| Formula | Symmetry | System | Method | Remark | Result |
|---|---|---|---|---|---|
| tetragonal titanium tantalum germanide (Ti2TaGe) | P4/mmm | (110) face, 9.4 Å thick film | HSE12+SOC | - | theoretical energy gap 0.00 eV |
| MoSSe | P3m1 | Bi substituting for Se (site 3 of 3), 1 in 12 | MS0 | doubtful: it includes the strain energy of another functional's geometry | energy of substitution 2.16 eV |
| orthorhombic rubidium titanium fluoride (Rb2TiF5) | Immm | - | r2SCAN | - | net magnetic moment μ 0.12 Bohr magnetons per atom |
| orthorhombic calcium iron nitride (Ca3FeN3) | Cmcm | (001) face, 12.4 Å thick film | PET-OMat-S (machine-learned potential) | - | surface energy 0.69 J/m2 |
| orthorhombic potassium lithium antimonide (K2LiSb) | Cmcm | neutral Li self-interstitial (Li(i)), 32-atom supercell | r2SCAN | doubtful: the result may have an error that comes from the set-up or the analysis | maximum host-atom displacement Δr_max 1.696 angstrom |
| C15 TaV2 | Fd-3m | Pb substituting for V, 1 in 16 | SCAN | - | N(E) within ~0.4 eV of E_F 0.887 states/eV per atom |
| tetragonal YHf2Rh3 intermetallic | P4/mmm | neutral antisite Rh on the Hf sublattice (RhHf), 24-atom supercell | optB88-vdW | - | N(E) within ~0.4 eV of E_F 0.724 states/eV per atom |
| orthorhombic ordered Sn2SbTe0.5Se0.5 | Fmm2 | neutral Sn vacancy (VSn) (next to 2 Sb, 2 Se and 2 Te), 32-atom supercell | r2SCAN | - | N(E) within ~0.4 eV of E_F 0.409 states/eV per atom |
| FeSi2 | Fm-3m | (110) surface, 3.8 Å film | TM | - | N(E) within ~0.2 eV of E_F 0.510 states/eV per atom |
| ZrSnS4 | Pmn21 | sheet, 2 layers | HLE17 | - | E_vac − E_CBM 7.55 eV |
| tetragonal Y2CuZnAs2O2 | P-4m2 | Zn-site Ga (GaZn), 1 of 4 replaced | r2SCAN+SOC | doubtful: it includes the strain energy of another functional's geometry | energy of substitution -0.13 eV |
| orthorhombic Sc2LiAlGa intermetallic | Pmc2_1 | - | PET-OMAD-S (machine-learned potential) | - | Voigt–Reuss–Hill shear modulus 33.08 GPa; VRH-averaged elastic modulus E 83.65 GPa; highest phonon frequency at q = 0 for the cell used in the calculation 413.3 cm-1; Sc2LiGa2–Sc2LiAl2 mixing energy (P4/mbm endmembers as reference) -1.141 meV atom⁻¹; Poisson's ratio (Hill) 0.265; longitudinal wave velocity of the polycrystalline aggregate 5.565 km/s |